Formula; Symmetry; Case; Theory; Remark; Result; expt.
Fe2Co3Pt3; P4mm, no. 99; on the lattice of Fe2Co3Ni3; PBEsol; -; "density of states within about 0.2 eV of the Fermi level 0.980 states/eV per atom; spin polarisation near the Fermi level 7.48 %; largest spin moment on one atom 2.528 μB"; -
MnCoPd; I4mm; -; PET-OMat-S (machine-learned potential); -; "shear modulus (Hill average) 54.83 GPa; Young's modulus (Hill average) 145.9 GPa; Poisson's ratio (Hill average) 0.330; longitudinal speed of sound in a polycrystal 4.877 km/s; transverse speed of sound in a polycrystal 2.456 km/s; elastic Debye temperature 345.1 K"; -
magnesium metasilicate ilmenite; -; -; PBE+D3(BJ); doubtful: it includes the strain energy of another functional's geometry; energy relative to the P21/c structure 58.60 meV/atom; -
In2NP; P3m1, no. 156; -; AM05; -; volume 20.2 Å³ per atom; -
CdGeS3; R3m, no. 160; -; PBE+D3(BJ); -; density of states within about 0.2 eV of the Fermi level 0.422 states/eV per atom; -
Al8P2As3Sb3; P3m1, no. 156; on the lattice of Ga8P2As3Sb3; LDA; -; computed band gap 0.16 eV; -
AlB5N3P3; Amm2, no. 38; -; HSE06@PBE; -; computed smallest direct gap 1.142 eV; -
InGaAlP3; P3m1, no. 156; -; PET-OMat-S (machine-learned potential); -; "shear modulus (Hill average) 39.70 GPa; Young's modulus (Hill average) 100.2 GPa; elastic constant C11 125.2 GPa; elastic constant C12 46.22 GPa; elastic constant C13 34.61 GPa; elastic constant C33 150.4 GPa"; -
CuBiS2; I-42d, no. 122; on the lattice of CuInS2; PBE; -; "mean distance to the nearest neighbour 2.334 Å; mean distance from the Bi site to its 4 nearest neighbours 2.655 Å"; -
barium peroxide; I4_1/amd, no. 141; -; PBEsol; -; "density 3.829 g/cm³; lattice constant a 4.552 Å"; BaO2 (tetragonal, I4/mmm): density = 5.43 g/cm³
Ge2Ga2O5; P-3m1, no. 164; -; r2SCAN; -; hole mass (harmonic mean over directions) 1.074 m_e; -
HfPtS4; P2/m, no. 10; -; SevenNet-0+D3(BJ) (machine-learned potential); -; volume 18.8 Å³ per atom; -